First-principles data

With r2SCAN, we obtain for B migration by the vacancy mechanism in hexagonal La2O3 (space group P-3m1) (path: the lowest for long-range travel within one plane, on La's site, paired with a vacancy of La, charge -3) (remark: a rival form or path lies close; not checked against measurements) a pressure derivative of the migration barrier, dE_m/dP of -2.4 Å3, a slope of migration energy vs. tensile biaxial strain in the (001) plane of 228 meV/%, a minimum strain derivative of the migration barrier over orientations, uniaxial stress along [100] (tensile strain positive) of 32 meV/% and a maximum strain derivative of the migration barrier over orientations, uniaxial stress along [100] (tensile strain positive) of 60 meV/%.
With r2SCAN+rVV10, we obtain for pyridine adsorbed on bare monoclinic HfO2(-111) (coverage 0.76 per nm², intact) a ΔE_ads (negative means binding) of -1.52 eV.
With DD-PBE0, we obtain for interstitial hydrogen in amorphous gallium zinc oxide (Ga:Zn = 1:5) (Fermi level at the conduction band minimum, against ½H2) (remark: a learned potential made the glass; not checked against measurements) a spread (σ) between samples of the formation energy at the lowest-energy site, charge state +1 of 0.13 eV and a SD over samples of E_f at the most stable site (q = -1, hydride only at q = -1) of 0.31 eV.
With r2SCAN+rVV10, we obtain for an O atom (in C5O5W; bonded to C, and to Rh of the surface) of the adsorbed product of the step W(CO)5* → W(CO)4* + CO* (earlier: W(CO)6 dissociates at its bond to CO) on bare Rh(111) surface (coverage 1.01 per nm²) (remark: the product may have lower forms) a d(O–C) of 1.20 Å, an O(adsorbate)-Rh(surface) bond distance of 2.40 Å and a Δz above the uppermost heavy atom of the adsorbate-free surface of 2.3 Å.
With r2SCAN, we obtain for Ir on Ga's site in InGaZnO4 (space group P2/m) (with its cations ordered, net spin 0 μB at charge +2 and 1 μB at charge +1) (remark: a lower electronic state was found; such values missed their lab check) a lattice relaxation energy in charge state +2, starting from the relaxed structure of charge state +1 of 0.92 eV, a SHR in charge state +2, from the geometry of charge state +1 of 28, an effective vibrational energy ħΩ of the charge +2 state along the +2/+1 configuration coordinate of 27 meV, a lattice relaxation energy in charge state +1, starting from the relaxed structure of charge state +2 of 1.07 eV, a SHR in charge state +1, from the geometry of charge state +2 of 31 and an effective vibrational energy ħΩ of the charge +1 state along the +2/+1 configuration coordinate of 29 meV.
With rev-vdW-DF2, we obtain for a parallel bilayer of GaS on H-MoTe2 in AbA BccB stacking (sites lettered from the bottom, anions in capitals, strained to a common lattice) (remark: not checked against measurements; sensitive to the choice of valence shells) an interlayer distance between facing atomic planes of 3.277 Å.
With LAK on r2SCAN geometries, we obtain for an In atom (bonded to 6 O; to 5 O without the defect; 2.64 Å from the defect) at interstitial H (charge -1; as a hydroxyl; nearest metals Zn at 2.5 Å, Zn at 2.5 Å, Zn at 2.6 Å, In at 2.6 Å and In at 2.6 Å) in indium zinc oxide (amorphous, 1 In per 1 Zn) (remark: such values missed their lab check, which had only other elements; a learned potential made the glass; metals trap two of the electrons, and in HSE06 such forms are almost never as stable as charge +1; the sign means little, as η is near 1) a ¹¹⁵In nuclear quadrupole coupling constant (C_Q) of 80 MHz.
Calculations on CH2CCHCCH2* → CH2CCHCCH* + H* on the Al-terminated θ-CuAl2(001) surface with harmonic transition-state theory on r2SCAN+rVV10//rev-vdW-DF2 (remark: the same calculation in rev-vdW-DF2 missed its lab check on barriers) yield a lg(k_fwd/s⁻¹) at 200 °C of 2.0, a lg(k_fwd/s⁻¹) at 300 °C of 3.9, a lg(k_fwd/s⁻¹) at 400 °C of 5.3 and a log10 of the backward rate constant in site⁻¹ s⁻¹ at 300 °C and unit coverages of 9.2.
With r2SCAN+rVV10//rev-vdW-DF2, we obtain for RhF4 adsorption on Si-terminated MnP-type RhSi(011), axes ordered b < a < c (remark: the same calculation in rev-vdW-DF2 missed its lab check on binding energies) a harmonic free energy of adsorption at 10 Pa and 200 °C of -4.95 eV, a harmonic free energy of adsorption at 10 Pa and 300 °C of -4.67 eV and a harmonic free energy of adsorption at 10 Pa and 400 °C of -4.40 eV.
With PBEsol, we obtain for Yb-doped monoclinic HfO2 (P21/c) with Yb on 12.5% of cation sites and charge-compensating vacancies on 3.12% of O sites (stress-free, one quasi-random Hf28Yb4O62 cell) (remark: not checked against measurements) a ΔE vs. Pca2_1 of -39.4 meV per formula unit.
Calculations on adsorbed Ti atom (Ti_ad) on free-standing monolayer 1T-SnSe2 with HSE06 (remark: the same atoms are lower as another defect; such sites, shapes and spins missed their lab check) yield a total spin moment, charge state +2 of 0.0 μB, a Ti–Se bond length to the nearest neighbor (q = +2) of 2.38 Å, a perpendicular height of the Ti atom above the sheet's outermost atomic plane for q = +2 of 0.54 Å, a net Bader charge of Ti in the +2 charge state of 1.55 e, a total spin moment, charge state +1 of 1 μB and a Ti–Se bond length to the nearest neighbor (q = +1) of 2.37 Å.
Calculations on SiH2N(CH3)2* → SiHN(CH3)2* + H* on the Ni/Si-terminated NiSi(010) surface (lattice parameters b < a < c) with optB88-vdW//rev-vdW-DF2 (remark: not checked against measurements) yield a reaction energy with each species adsorbed separately of -0.46 eV.